With PBE+D3(BJ), we obtain for Rb2CaH2Cl2 (P4/mmm) (cell parameters taken from K2CaH2Cl2) a lowest zone-centre optic mode frequency (negative when imaginary) of 42.67 1/cm. Calculations on ilmenite cadmium titanium oxide with DFT (PBEsol) yield a lowest zone-centre optic mode frequency (negative when imaginary) of 111.8 1/cm, a one-third of the trace of the high-frequency dielectric tensor of 5.767, a long-wavelength refractive index n∞ averaged over polarisation directions of 2.401 and a birefringence (ne − no) of -0.160. With PET-OMat-S (machine-learned potential), we obtain for ZrSiC2 (Pm) a lowest zone-centre optic mode frequency (negative when imaginary) of 96.60 1/cm. Calculations on As2Se3 (C2/m) (-1% biaxial strain in the (100) plane) with PBE+D3(BJ) yield a lowest zone-centre optic mode frequency (negative when imaginary) of 55.01 1/cm.